## Mg2Bi (space group P-6m2)
LDA results
energy of formation: -0.03 eV per atom

## AlN$_{3}$P$_{2}$ (space group Fmm2)
MACE-MPA-0 (machine-learned potential) results
remark: doubtful: it includes the strain energy of another functional's geometry
energy of formation: 0.10 eV per atom

## Nb$_{2}$P$_{3}$Ta (space group Amm2)
r2SCAN+rVV10 results
remark: doubtful: it includes the strain energy of another functional's geometry
energy of formation: -1.08 eV per atom

## PtZnSn8 (space group C222)
PBE results
energy of formation: -0.10 eV per atom

## TlCrSiO4 (space group P213)
PBE+U results
energy of formation: -2.26 eV per atom

## Fe$_{5}$NiTe$_{6}$ (space group P$\bar{3}$m1)
LDA results
remark: doubtful: it relaxed to a cell whose proportions differ from the given one's by over 8%
energy of formation: -0.09 eV per atom

## Mg3Pb2SiCl18, sheet
PET-MAD-S 1.6+D3(BJ) (machine-learned potential) results
energy of formation: -1.42 eV per atom

## N$_{4}$PbSi$_{2}$ (space group Cc)
MACE-MPA-0 (machine-learned potential) results
energy of formation: -0.22 eV per atom

## Al$_{2}$Co$_{4}$NbTi (space group R$\bar{3}$m)
r2SCAN results
remark: doubtful: it includes the strain energy of another functional's geometry
energy of formation: -0.54 eV per atom

## I$_{6}$Pb$_{2}$Sn (space group P3m1)
rev-vdW-DF2 results
energy of formation: -0.90 eV per atom

## HfSSe, 2D form
PET-OMat-S (machine-learned potential) results
energy of formation: -1.47 eV per atom

## Ga3P2As (space group Imm2)
PET-OMat-S (machine-learned potential) results
energy of formation: -0.39 eV per atom